DFT results

DFT-LDA predicts that Al$_2$SbBi in I$\bar{4}$2d (remark: doubtful: it includes the strain energy of another functional's geometry) has an E$_{form}$ of -0.04 eV/atom.
DFT (PBEsol) gives La2Ni3Si2 in C2/m an E$_{form}$ of -0.65 eV/atom.
r2SCAN meta-GGA gives Sc$_3$Mn$_2$IrSn$_3$ in Amm2 an E$_{form}$ of -0.60 eV/atom.
AM05 predicts that ordered TaMo$_{0.5}$W$_{0.5}$SiC$_3$ in Cm (remark: doubtful: it includes the strain energy of another functional's geometry) has an E$_{form}$ of 0.26 eV/atom.
SOGGA gives LaAgZn2 in Pnma (remark: doubtful: it includes the strain energy of another functional's geometry) an E$_{form}$ of -0.28 eV/atom.
HSE06 hybrid DFT gives NaSnF$_2$Cl in P2$_1$/m (remark: doubtful: it includes the strain energy of another functional's geometry) an E$_{form}$ of -2.15 eV/atom.
HSE06 hybrid DFT gives AgCu$_3$Al$_3$ in R3m (remark: doubtful: it includes the strain energy of another functional's geometry) an E$_{form}$ of 0.03 eV/atom.
r2SCAN meta-GGA gives Cs$_2$WOBr$_5$ in I4mm an E$_{form}$ of -1.62 eV/atom.
DFT (PBEsol) predicts that MoCoGe in Pnma has an E$_{form}$ of -0.22 eV/atom.
r2SCAN meta-GGA predicts that Ca$_2$ScBiO$_6$ in P2$_1$/c has an E$_{form}$ of -2.69 eV/atom.
r2SCAN meta-GGA predicts that BaScCuSe$_3$ in Cmcm has an E$_{form}$ of -1.74 eV/atom.
DFT (PBEsol) predicts that Mn$_4$Rh$_4$Co$_3$IrSi$_4$ in P$\bar{4}$3m has an E$_{form}$ of -0.48 eV/atom.
r2SCAN+D3(BJ)+SOC gives a sheet of In2GaTeSe2 in Cm (1 layer) (remark: doubtful: it includes the strain energy of another functional's geometry) an E$_{form}$ of -0.51 eV/atom.
DFT (PBEsol) gives Ba2SrReO6 in I4/m an E$_{form}$ of -2.55 eV/atom.
SG4 gives Rb$_4$GaI$_5$ in I4 (remark: doubtful: it includes the strain energy of another functional's geometry) an E$_{form}$ of -1.28 eV/atom.
BLYP predicts that CsMoO$_3$ in P2$_1$/m has an E$_{form}$ of -2.27 eV/atom.
r2SCAN+D3(BJ) predicts that Zr3O2 in R-3c has an E$_{form}$ of -2.34 eV/atom.
r2SCAN+D3(BJ)-ATM gives CaScCu2Ga2 in P-3m1 an E$_{form}$ of -0.51 eV/atom.
HSE06 hybrid DFT predicts that Pd$_2$AuSi$_4$ in R$\bar{3}$m (remark: doubtful: it includes the strain energy of another functional's geometry) has an E$_{form}$ of -0.20 eV/atom.
DFT (PBEsol) predicts that KNaPuCl$_6$ in Cm has an E$_{form}$ of -1.85 eV/atom.
HSE06 hybrid DFT predicts that CaRhSi in P4/nmm (remark: doubtful: it includes the strain energy of another functional's geometry) has an E$_{form}$ of -0.95 eV/atom.
r2SCAN meta-GGA gives Ag5Cu3 in R-3m an E$_{form}$ of 0.12 eV/atom.
HSE06 hybrid DFT gives Na$_2$LaSbS$_4$ in P2/m an E$_{form}$ of -1.35 eV/atom.
BEEF-vdW gives ZrTi$_5$ in P$\bar{6}$2m (remark: doubtful: it includes the strain energy of another functional's geometry) an E$_{form}$ of 0.03 eV/atom.
r2SCAN meta-GGA gives Pd$_3$ZnIn$_2$ in P4/mmm an E$_{form}$ of -0.56 eV/atom.
r2SCAN meta-GGA gives ordered RuNi$_3$Si$_{1.5}$Ge$_{0.5}$ in Pm an E$_{form}$ of -0.48 eV/atom.
r2SCAN+rVV10 gives Pd$_2$NiSb$_6$ in P$\bar{3}$1m (remark: doubtful: it includes the strain energy of another functional's geometry) an E$_{form}$ of -0.22 eV/atom.
optB86b-vdW predicts that ordered Hf$_{0.5}$Ti$_{1.5}$CrSi$_2$ in Amm2 (remark: doubtful: it includes the strain energy of another functional's geometry) has an E$_{form}$ of -0.60 eV/atom.
r2SCAN meta-GGA predicts that Cs$_2$VF$_2$Br$_4$ in I4/mmm has an E$_{form}$ of -2.19 eV/atom.
HSE06 hybrid DFT predicts that Mg5STe2Se2 in Cm has an E$_{form}$ of -1.26 eV/atom.
SevenNet-0 (machine-learned potential) predicts that YLuBiSbO$_8$ in C2 has an E$_{form}$ of -2.22 eV/atom.
PET-OMat-S (machine-learned potential) gives SrNi5P2 in Immm an E$_{form}$ of -0.57 eV/atom.